Relaxed structures from a DFT study of an interstitial O2 molecule in amorphous In-Ga-Zn oxide (In:Ga:Zn = 5:1:6)

They can include metastable forms and reference structures, such as a clean host or a free molecule. Learned potentials proposed many of the starting structures, and made any amorphous part.

A periodic cell (Ga6In30O92Zn36, net moment 2 μB), relaxed in r2SCAN:
164
Lattice="12.7451 0 0 0 12.7451 0 0 0 12.7451" pbc="T T T"
O 6.207 1.628 0.018
O 6.806 4.51 0.193
Ga 2.969 5.152 0.195
O 8.997 12.53 0.218
O 10.558 6.272 0.309
O 1.174 11.535 0.273
O 3.763 3.516 0.548
O 4.135 6.505 0.545
O 4.791 11.02 0.489
O 9.394 8.92 0.627
Zn 11.342 9.229 0.797
O 1.234 1.734 0.867
Zn 8.608 4.002 0.866
O 1.386 5.685 1.03
Zn 12.466 2.894 1.147
Zn 2.993 11.621 1.11
Zn 12.422 12.533 1.122
Zn 8.979 10.856 1.266
O 11.005 11.092 1.345
In 5.787 3.116 1.477
O 2.598 9.463 1.517
In 9.158 7.005 1.669
O 7.125 7.055 1.746
Zn 3.306 7.615 1.844
In 9.384 1.263 1.879
In 5.665 9.609 1.931
O 11.49 1.247 2.099
In 2.658 2.278 2.203
O 7.72 2.56 2.173
O 9.132 4.962 2.428
O 12.245 8.733 2.503
O 7.659 10.054 2.5
O 2.964 12.637 2.819
O 4.627 2.105 2.875
O 12.278 3.88 2.868
O 2.853 4.247 3.027
O 4.815 8.053 3.132
In 1.114 5.392 3.222
In 1.327 9.453 3.174
O 0.404 11.431 3.179
O 9.071 12.329 3.214
O 5.916 4.606 3.351
Zn 6.216 6.619 3.413
O 2.054 7.326 3.37
In 11.034 11.422 3.453
Zn 10.685 4.903 3.594
O 9.704 7.512 3.613
O 5.292 10.986 3.592
In 4.823 0.288 3.761
In 7.936 3.71 3.927
Zn 7.318 11.453 3.883
O 1.323 1.771 3.964
O 9.692 2.358 3.985
Ga 11.424 8.088 3.984
Zn 8.458 9.027 4.016
Ga 1.516 12.651 3.955
In 11.833 2.11 4.102
O 12.04 6.245 4.112
Ga 4.248 4.342 4.23
O 6.782 0.479 4.594
O 10.378 9.798 4.575
O 7.289 7.485 4.844
O 11.207 0.164 4.938
Zn 9.169 0.742 4.897
In 3.502 7.777 4.887
O 2.471 9.74 4.921
O 9.329 4.86 5.17
O 4.299 5.891 5.333
Zn 4.346 10.515 5.268
O 1.529 4.917 5.446
Zn 8.965 6.704 5.411
O 7.651 10.209 5.505
O 3.876 3.117 5.603
O 12.437 8.414 5.601
O 1.402 12.301 5.738
In 1.754 2.841 5.867
O 7.134 3.15 5.868
O 4.303 12.46 5.86
O 12.445 2.563 6.092
In 0.137 6.363 6.078
Zn 6.623 8.534 6.285
O 4.7 8.915 6.314
Zn 12.326 12.459 6.405
In 6.259 0.627 6.559
O 1.989 7.407 6.566
In 10.785 9.418 6.619
O 8.625 0.267 6.723
Zn 5.52 3.589 6.723
Zn 8.598 4.036 6.768
In 1.348 9.44 6.83
O 9.916 7.56 6.86
Ga 8.169 11.161 6.961
Ga 2.779 12.43 6.957
In 3.043 5.628 7.083
O 12.37 10.611 7.267
O 2.247 1.389 7.571
Zn 11.696 3.452 7.609
O 11.897 5.379 7.562
O 2.698 10.784 7.793
O 6.598 11.642 7.782
O 5.375 1.879 7.875
O 9.744 2.98 7.913
O 9.541 10.512 7.934
O 4.604 4.574 8.074
O 11.811 0.353 8.155
O 6.635 8.373 8.237
In 9.856 0.946 8.296
O 1.927 4.18 8.251
O 8.319 5.452 8.283
Zn 4.603 8.675 8.306
In 10.359 6.302 8.515
In 3.455 2.747 8.715
O 3.545 7.067 8.851
Zn 0.701 1.254 8.959
O 0.85 8.954 9.134
Zn 12.213 11.379 9.117
O 4.034 0.063 9.248
O 12.241 2.813 9.428
In 7.155 6.806 9.405
Zn 8.828 3.878 9.498
Zn 6.038 1.559 9.637
Zn 9.591 9.69 9.72
Zn 2.17 10.468 9.692
In 6.488 10.884 9.695
Zn 4.194 5.423 9.815
O 10.408 7.889 9.902
O 4.764 9.838 9.864
O 1.115 12.175 9.885
O 7.531 2.744 10.241
In 0.926 4.197 10.21
In 1.967 7.432 10.159
O 3.704 12.13 10.222
O 9.702 0.893 10.346
O 10.221 4.914 10.267
O 2.009 2.242 10.432
O 4.739 2.892 10.397
O 0.269 6.245 10.469
Zn 12.092 8.778 10.451
O 11.152 10.632 10.544
O 5.843 5.765 10.654
O 8.093 10.218 10.725
O 6.449 12.736 10.686
O 2.692 5.269 11.073
In 11.051 2.578 11.21
Zn 6.259 3.876 11.188
O 2.593 9.179 11.245
Zn 9.773 6.497 11.332
O 7.953 7.131 11.34
Zn 10.54 12.171 11.612
In 1.347 0.516 11.743
In 8.015 1.197 11.718
Zn 3.573 2.311 11.799
Zn 4.451 9.565 11.785
O 11.966 0.75 11.964
Zn 7.882 8.96 12.133
O 12.435 3.904 12.163
O 12.616 8.394 12.315
O 3.398 0.503 12.443
Zn 5.297 12.718 12.41
In 12.524 6.103 12.53
O 9.494 2.573 12.687
In 6.167 6.57 12.697
O 5.966 8.727 12.676
Zn 1.358 9.605 12.715

A periodic cell (Ga6In30O92Zn36, net moment 2 μB), relaxed in HSE06:
164
Lattice="12.7451 0 0 0 12.7451 0 0 0 12.7451" pbc="T T T"
O 6.231 1.638 0.029
O 6.791 4.506 0.204
Ga 2.971 5.15 0.199
O 8.999 12.546 0.222
O 10.576 6.314 0.305
O 1.176 11.54 0.277
O 4.8 11.024 0.486
O 3.769 3.518 0.557
O 4.136 6.499 0.551
O 9.384 8.922 0.636
Zn 11.334 9.218 0.819
O 1.247 1.748 0.868
Zn 8.595 3.995 0.867
O 1.382 5.675 1.031
Zn 3.002 11.648 1.103
Zn 12.403 12.524 1.119
Zn 12.474 2.894 1.161
Zn 8.98 10.86 1.268
O 10.995 11.088 1.376
In 5.793 3.112 1.49
O 2.597 9.459 1.515
O 7.145 7.03 1.726
In 9.168 7.002 1.669
Zn 3.318 7.62 1.849
In 9.384 1.264 1.893
In 5.661 9.629 1.931
O 11.482 1.25 2.104
In 2.661 2.283 2.201
O 7.729 2.567 2.186
O 9.149 4.965 2.414
O 12.264 8.732 2.513
O 7.648 10.068 2.5
O 4.623 2.071 2.842
O 2.963 12.626 2.837
O 12.289 3.878 2.884
O 2.841 4.237 3.037
O 4.82 8.073 3.132
In 1.12 5.394 3.221
In 1.336 9.458 3.161
O 0.391 11.424 3.186
O 9.062 12.345 3.231
O 5.901 4.609 3.342
Zn 6.225 6.631 3.393
O 2.066 7.319 3.372
In 11.024 11.43 3.466
Zn 10.697 4.905 3.592
O 9.722 7.527 3.598
O 5.287 11.002 3.586
In 4.811 0.289 3.774
In 7.95 3.731 3.923
Zn 7.311 11.461 3.893
Ga 1.498 12.654 3.939
O 1.317 1.77 3.952
O 9.695 2.364 3.992
Ga 11.439 8.088 3.986
Zn 8.461 9.035 4.009
In 11.828 2.112 4.104
O 12.06 6.248 4.109
Ga 4.242 4.359 4.229
O 6.745 0.47 4.643
O 10.392 9.803 4.58
O 7.304 7.491 4.826
O 11.206 0.172 4.932
Zn 9.167 0.756 4.915
In 3.494 7.769 4.889
O 2.451 9.724 4.916
O 9.349 4.873 5.153
Zn 4.326 10.498 5.244
O 4.277 5.892 5.339
Zn 8.98 6.714 5.397
O 1.535 4.912 5.461
O 7.656 10.217 5.508
O 3.866 3.11 5.578
O 12.432 8.398 5.612
O 1.383 12.321 5.722
In 1.756 2.835 5.835
O 7.14 3.234 5.839
O 4.276 12.436 5.866
O 12.458 2.581 6.081
In 0.14 6.355 6.074
Zn 6.614 8.52 6.269
O 4.692 8.909 6.302
Zn 12.312 12.447 6.401
In 6.202 0.538 6.592
O 1.982 7.4 6.569
In 10.791 9.404 6.614
O 8.639 0.258 6.747
Zn 5.508 3.559 6.702
Zn 8.611 4.058 6.756
In 1.337 9.425 6.821
O 9.922 7.56 6.859
Ga 2.74 12.424 6.94
Ga 8.191 11.158 6.959
In 3.031 5.621 7.087
O 12.369 10.599 7.257
O 2.258 1.392 7.57
Zn 11.714 3.468 7.613
O 11.89 5.398 7.553
O 2.654 10.788 7.787
O 6.623 11.607 7.803
O 5.385 1.858 7.866
O 9.752 2.987 7.901
O 9.547 10.481 7.92
O 11.806 0.361 8.148
O 4.584 4.552 8.061
O 6.624 8.287 8.211
In 9.867 0.972 8.294
O 1.929 4.198 8.287
O 8.328 5.455 8.284
Zn 4.632 8.654 8.318
In 10.357 6.31 8.511
In 3.444 2.759 8.713
O 3.529 7.061 8.853
Zn 0.703 1.259 8.967
O 0.824 8.933 9.131
Zn 12.206 11.392 9.105
O 4.031 0.029 9.227
O 12.24 2.819 9.446
In 7.153 6.771 9.409
Zn 8.85 3.886 9.489
Zn 6.075 1.607 9.631
Zn 9.59 9.69 9.714
Zn 2.102 10.448 9.678
In 6.508 10.908 9.73
Zn 4.184 5.421 9.809
O 10.407 7.89 9.893
O 4.817 9.833 9.868
O 1.114 12.181 9.897
In 1.958 7.436 10.144
In 0.929 4.193 10.231
O 3.735 12.135 10.193
O 9.702 0.917 10.338
O 7.548 2.772 10.264
O 10.226 4.943 10.254
O 2.002 2.233 10.434
O 4.728 2.875 10.387
O 0.299 6.24 10.501
Zn 12.077 8.783 10.467
O 11.146 10.645 10.529
O 6.459 0.018 10.68
O 5.832 5.758 10.656
O 8.095 10.203 10.733
O 2.697 5.24 11.085
In 11.069 2.563 11.229
Zn 6.24 3.872 11.203
O 2.594 9.175 11.22
Zn 9.778 6.511 11.328
O 7.942 7.113 11.332
Zn 10.531 12.184 11.594
In 8.025 1.217 11.727
In 1.354 0.513 11.758
Zn 3.559 2.319 11.805
Zn 4.458 9.561 11.775
O 11.973 0.743 11.968
Zn 7.871 8.934 12.135
O 12.428 3.904 12.168
O 12.617 8.41 12.323
O 3.4 0.501 12.432
Zn 5.301 12.741 12.422
In 12.531 6.104 12.538
O 9.505 2.574 12.689
In 6.16 6.562 12.701
O 5.957 8.716 12.698
Zn 1.375 9.608 12.706

A periodic cell (Ga6In30O92Zn36, charge -1, net moment 1 μB), relaxed in r2SCAN:
164
Lattice="12.7451 0 0 0 12.7451 0 0 0 12.7451" pbc="T T T"
O 6.186 1.616 0.012
O 6.794 4.499 0.177
Ga 2.967 5.146 0.2
O 8.998 12.541 0.22
O 10.565 6.282 0.297
O 1.158 11.54 0.287
O 4.778 11.027 0.486
O 3.743 3.504 0.556
O 4.142 6.49 0.562
O 9.395 8.936 0.627
Zn 11.344 9.256 0.799
O 1.192 1.708 0.892
Zn 8.59 4.006 0.856
O 1.385 5.692 1.034
Zn 2.987 11.659 1.115
Zn 12.423 12.581 1.113
Zn 12.459 2.91 1.151
Zn 8.983 10.869 1.271
O 11.015 11.112 1.368
In 5.77 3.102 1.464
O 2.6 9.463 1.514
O 7.147 7.014 1.733
In 9.173 7.008 1.658
Zn 3.308 7.62 1.836
In 9.367 1.266 1.887
In 5.645 9.644 1.947
O 11.466 1.249 2.117
In 2.64 2.234 2.207
O 7.71 2.567 2.166
O 9.151 4.956 2.415
O 12.258 8.724 2.487
O 7.652 10.067 2.499
O 4.617 2.089 2.871
O 12.28 3.874 2.877
O 2.961 12.62 2.866
O 2.832 4.213 3.029
O 4.818 8.058 3.123
In 1.12 5.387 3.223
In 1.331 9.457 3.169
O 9.061 12.335 3.23
O 5.895 4.607 3.313
O 0.412 11.42 3.268
Zn 6.208 6.615 3.386
O 2.059 7.321 3.363
In 11.039 11.452 3.469
Zn 10.701 4.905 3.594
O 9.72 7.517 3.597
O 5.29 10.995 3.627
In 4.821 0.298 3.801
In 7.946 3.74 3.907
Zn 7.313 11.456 3.902
O 1.31 1.738 3.989
O 9.674 2.353 3.995
Ga 11.437 8.097 3.975
Zn 8.47 9.033 3.995
In 11.821 2.103 4.113
O 12.054 6.252 4.104
Ga 1.547 12.617 4.056
Ga 4.244 4.332 4.215
O 6.781 0.483 4.636
O 10.386 9.801 4.562
O 7.304 7.476 4.801
Zn 9.133 0.751 4.92
In 3.5 7.776 4.878
O 2.466 9.733 4.915
O 11.196 0.171 4.975
O 9.374 4.875 5.158
O 4.292 5.885 5.315
Zn 4.3 10.532 5.308
Zn 8.978 6.712 5.395
O 1.527 4.908 5.453
O 7.669 10.199 5.502
O 3.881 3.113 5.588
O 12.435 8.413 5.598
O 7.145 3.253 5.823
In 1.754 2.825 5.859
O 1.472 12.311 5.85
O 4.298 12.461 5.906
O 12.431 2.593 6.086
In 0.135 6.36 6.078
Zn 6.627 8.513 6.239
O 4.709 8.901 6.287
Zn 12.364 12.468 6.417
In 6.225 0.562 6.607
O 1.984 7.402 6.556
In 10.786 9.422 6.609
O 8.601 0.246 6.748
Zn 5.529 3.61 6.7
Zn 8.616 4.06 6.754
In 1.342 9.437 6.843
O 9.922 7.561 6.85
Ga 8.164 11.13 6.981
In 3.04 5.623 7.077
Ga 2.855 12.439 7.154
O 12.364 10.613 7.259
O 2.212 1.459 7.564
Zn 11.689 3.461 7.612
O 11.893 5.39 7.569
O 5.434 1.94 7.842
O 2.746 10.682 7.772
O 6.583 11.573 7.794
O 9.737 2.981 7.903
O 9.546 10.493 7.94
O 4.604 4.577 8.067
O 11.799 0.358 8.156
O 6.646 8.305 8.164
In 9.849 0.948 8.295
O 1.937 4.217 8.287
O 8.326 5.453 8.285
Zn 4.616 8.646 8.272
In 10.351 6.309 8.517
In 3.456 2.742 8.715
O 3.528 7.058 8.834
O 4.009 0.054 8.992
Zn 0.686 1.277 8.956
O 0.833 8.984 9.139
Zn 12.233 11.369 9.115
O 12.235 2.836 9.431
In 7.14 6.803 9.402
Zn 8.809 3.87 9.491
Zn 5.974 1.518 9.627
Zn 9.576 9.696 9.734
Zn 2.293 10.553 9.708
In 6.426 10.899 9.736
Zn 4.175 5.426 9.808
O 10.401 7.891 9.908
O 4.872 9.636 9.916
O 1.109 12.209 9.851
O 3.842 11.983 10.028
In 1.96 7.474 10.134
O 7.511 2.734 10.226
In 0.933 4.213 10.218
O 9.7 0.912 10.348
O 10.208 4.902 10.27
O 4.723 2.883 10.399
Zn 12.089 8.794 10.445
O 1.995 2.259 10.45
O 0.276 6.264 10.471
O 11.141 10.646 10.543
O 5.829 5.762 10.65
O 6.486 0.001 10.686
O 8.069 10.215 10.724
O 2.692 5.275 11.087
In 11.047 2.599 11.208
Zn 6.247 3.867 11.168
O 2.596 9.192 11.249
Zn 9.764 6.493 11.326
O 7.944 7.133 11.338
Zn 10.538 12.193 11.597
In 1.356 0.503 11.72
In 8.004 1.213 11.717
Zn 3.555 2.304 11.8
Zn 4.445 9.544 11.82
O 11.967 0.763 11.959
Zn 7.869 8.966 12.139
O 12.431 3.922 12.171
O 12.609 8.412 12.314
Zn 5.236 12.718 12.32
O 3.364 0.51 12.486
In 12.535 6.128 12.527
O 9.492 2.581 12.688
In 6.166 6.565 12.692
O 5.97 8.722 12.722
Zn 1.36 9.62 12.709

A periodic cell (Ga6In30O92Zn36, charge -1, net moment 1 μB), relaxed in HSE06:
164
Lattice="12.7451 0 0 0 12.7451 0 0 0 12.7451" pbc="T T T"
O 6.209 1.615 0.023
O 6.776 4.49 0.186
Ga 2.969 5.137 0.211
O 9.004 12.556 0.222
O 10.586 6.327 0.293
O 1.161 11.55 0.292
O 4.784 11.026 0.485
O 3.752 3.5 0.572
O 4.141 6.481 0.567
O 9.383 8.937 0.635
Zn 11.335 9.242 0.821
O 1.217 1.728 0.889
Zn 8.575 3.997 0.856
O 1.382 5.68 1.039
Zn 2.995 11.68 1.111
Zn 12.405 12.572 1.109
Zn 12.474 2.912 1.159
Zn 8.986 10.875 1.275
O 11.009 11.107 1.397
In 5.777 3.09 1.474
O 2.595 9.457 1.513
O 7.165 6.988 1.713
In 9.182 7.005 1.657
Zn 3.318 7.622 1.844
In 9.373 1.265 1.895
In 5.642 9.66 1.947
O 11.464 1.257 2.116
In 2.647 2.242 2.215
O 7.721 2.569 2.177
O 9.165 4.958 2.401
O 12.273 8.725 2.502
O 7.641 10.08 2.499
O 4.619 2.06 2.85
O 12.292 3.873 2.89
O 2.962 12.616 2.88
O 2.825 4.209 3.04
O 4.822 8.074 3.123
In 1.126 5.388 3.226
In 1.339 9.46 3.16
O 9.06 12.346 3.24
O 5.885 4.61 3.312
O 0.407 11.412 3.277
Zn 6.217 6.626 3.368
O 2.069 7.313 3.368
In 11.037 11.45 3.482
Zn 10.71 4.905 3.589
O 9.736 7.528 3.583
O 5.284 11.007 3.62
In 4.813 0.297 3.814
In 7.958 3.752 3.901
Zn 7.307 11.461 3.911
O 1.307 1.74 3.979
O 9.681 2.358 3.998
Ga 11.45 8.092 3.98
Zn 8.472 9.039 3.99
Ga 1.534 12.622 4.042
In 11.82 2.106 4.112
O 12.071 6.251 4.104
Ga 4.24 4.349 4.217
O 10.397 9.803 4.568
O 6.754 0.472 4.676
O 7.317 7.483 4.786
Zn 9.143 0.758 4.928
In 3.493 7.769 4.884
O 2.447 9.714 4.912
O 11.207 0.176 4.961
O 9.383 4.883 5.142
O 4.27 5.887 5.326
Zn 4.282 10.519 5.288
Zn 8.989 6.718 5.382
O 1.53 4.902 5.47
O 7.673 10.207 5.506
O 3.871 3.111 5.569
O 12.426 8.392 5.611
In 1.754 2.817 5.838
O 7.144 3.32 5.799
O 1.465 12.341 5.836
O 4.282 12.445 5.906
O 12.439 2.61 6.074
In 0.138 6.35 6.075
Zn 6.617 8.506 6.226
O 4.7 8.897 6.279
Zn 12.359 12.461 6.411
In 6.188 0.503 6.631
O 1.974 7.394 6.565
In 10.787 9.406 6.605
Zn 5.516 3.587 6.688
Zn 8.623 4.073 6.742
O 8.628 0.241 6.763
In 1.331 9.424 6.839
O 9.918 7.561 6.851
Ga 8.187 11.136 6.975
In 3.026 5.614 7.084
Ga 2.832 12.442 7.139
O 12.36 10.603 7.239
O 2.219 1.472 7.56
Zn 11.704 3.476 7.615
O 11.879 5.409 7.56
O 5.456 1.926 7.832
O 2.7 10.694 7.76
O 6.614 11.56 7.812
O 9.742 2.985 7.893
O 9.549 10.463 7.924
O 11.799 0.364 8.148
O 4.581 4.559 8.063
O 6.628 8.218 8.142
In 9.865 0.969 8.293
O 1.939 4.23 8.321
O 8.329 5.452 8.287
Zn 4.641 8.614 8.283
In 10.341 6.315 8.512
In 3.447 2.749 8.717
O 3.508 7.051 8.844
O 3.997 0.043 8.958
Zn 0.687 1.284 8.966
O 0.813 8.991 9.14
Zn 12.236 11.371 9.097
O 12.232 2.846 9.447
In 7.136 6.767 9.409
Zn 8.823 3.87 9.482
Zn 5.994 1.545 9.627
Zn 9.572 9.698 9.727
Zn 2.273 10.563 9.696
Zn 4.156 5.422 9.812
In 6.436 10.916 9.755
O 10.403 7.892 9.897
O 4.912 9.633 9.914
O 1.097 12.215 9.867
O 3.837 11.997 9.979
In 1.946 7.499 10.113
O 7.518 2.75 10.244
In 0.938 4.209 10.24
O 9.702 0.936 10.338
O 10.204 4.927 10.258
O 4.71 2.865 10.393
O 1.981 2.248 10.454
O 0.316 6.266 10.503
Zn 12.073 8.808 10.462
O 11.132 10.66 10.524
O 6.492 0.013 10.685
O 5.816 5.754 10.653
O 8.06 10.195 10.722
O 2.699 5.219 11.108
In 11.062 2.591 11.225
Zn 6.227 3.86 11.179
O 2.599 9.196 11.229
Zn 9.771 6.507 11.322
O 7.934 7.112 11.331
Zn 10.533 12.211 11.575
In 1.357 0.501 11.731
In 8.012 1.225 11.722
Zn 3.533 2.317 11.806
Zn 4.456 9.54 11.807
O 11.973 0.763 11.964
Zn 7.857 8.942 12.136
O 12.422 3.927 12.175
O 12.611 8.43 12.322
Zn 5.242 12.732 12.327
O 3.366 0.508 12.467
In 12.546 6.134 12.535
O 9.498 2.582 12.685
In 6.158 6.554 12.696
O 5.96 8.708 12.743
Zn 1.375 9.627 12.7
